Ca2PtSi2 [#127] / DFT-r2SCAN / L*: 69 / a* coordinate in CIELAB color space: 1 / b*: -3 / C*: 4
Cs2U3PuO12 [#166] / DFT-r2SCAN / formation energy from the elements: -3.16 eV atom⁻¹
Y2ScPtAu2In3 [Amm2] / DFT-r2SCAN / mean Bader charge on yttrium atoms: 1.73 e / mean Bader charge on scandium atoms: 1.63 e / mean Bader charge on platinum atoms: -1.66 e / mean Bader charge on gold atoms: -1.80 e / mean Bader charge on indium atoms: 0.05 e
C16H14MnN8 [#14] / r²SCAN+rVV10 shifted to the HSE06 gap / refractive index in the long-wavelength limit: 1.70 / high-frequency relative permittivity: 2.90 / RI at 589 nm: 1.73 / optical birefringence (λ → ∞): 0.174 / birefringence value (Δn) at λ = 589 nm: 0.186 / V-number: 34
Na4Ga3Ge3O12Br sodalite / DFT-r2SCAN / formation energy from the elements: -1.99 eV atom⁻¹
Na3MnOS3 [#36] / DFT-r2SCAN / Mn local moment: 1.52 Bohr magnetons / O local moment: 0.05 Bohr magnetons
NaAg2PS4 [#121] / r²SCAN shifted to the HSE06 gap / ordinary index n_o at 589 nm (E ⊥ c): 2.42 / refractive index along the c axis at 589 nm: 2.41
Sc2CrRu3 [#194] / DFT-r2SCAN / DOS at the Fermi level: 0.85 per eV per atom
Rb3CuHg2F9 [#12] / r²SCAN+U / formation energy from the elements: -2.25 eV atom⁻¹
PdIrTe3 [#36] / DFT-r2SCAN / V_zz at the Pd nucleus: -4.69 ×10²¹ V/m² / quadrupole asymmetry parameter for palladium: 0.85 / Pd quadrupolar coupling magnitude: 74.8 MHz / highest NQR transition frequency for Pd: 20.3 MHz
K4NaF6 [#167] / DFT-r2SCAN / Drude plasma frequency: 0.34 eV / root mean square (RMS) electron velocity on the Fermi surface: 0.27 ×10⁵ m/s / product of electrical resistivity ρ and carrier mean free path λ: 134 ×10⁻¹⁶ Ω m² / lowest plasma frequency ω_p: 0.27 eV / max. plasma freq.: 0.37 eV / ρλ product along the best axis: 122 ×10⁻¹⁶ Ω m²
Ba2LaYSe4 [#10] / r²SCAN+rVV10 / optical reflectivity R at 450 nm: 10 % / optical reflectivity R at 550 nm: 5 % / optical reflectivity R at 633 nm: 10 % / optical reflectivity R at 650 nm: 11 %